formula	space group	method	remark	result
triclinic Cu2CoO4	P-1	DFT (r2SCAN)	-	net moment 0.00 μB/atom
monoclinic RbAuBr3	C2/m	PBE0	-	calculated least direct gap 2.71 eV; density 4.67 g/cm³
monoclinic ScTaFeSi2	C2/m	DFT (r2SCAN)	-	largest atomic moment 0.95 μB; magnetisation 0.00 T; size of the spin polarisation at Fermi level 0.0 %; lead of parallel spins over the best other order -8 meV per magnetic atom
hexagonal thorium monotelluride	P-6m2	DFT-PBE	-	net moment 0.00 μB/atom
monoclinic Cs3Cd2As2F13	C2/m	DFT (r2SCAN)	-	net moment 0.00 μB/atom
monoclinic LiMnF4	P21/c	r²SCAN+U+rVV10	-	energy of formation -2.94 eV/atom
hexagonal NaBaP	P-62m	DFT (r2SCAN)	-	electronic permittivity by r2SCAN 7.29
Be3PN	I212121	DFT (r2SCAN)	-	net moment 0.00 μB/atom
hexagonal terbium hydroxide	-	hybrid DFT (HSE06)	4f levels left out	calculated least direct gap 5.58 eV
tetragonal magnesium sulfate	I-4	DD-r²SCANH	-	excess of the least direct gap over the band gap by DD-r2SCANH 0.00 eV
trigonal Cd3TiO5	P3m1	hybrid DFT (HSE06)	-	calculated least direct gap 2.05 eV; density 6.80 g/cm³; energy above competing phases 110 meV/atom
monoclinic K2CuAuBr6	P21/c	DFT (r2SCAN)	-	volume 30.7 Å³/atom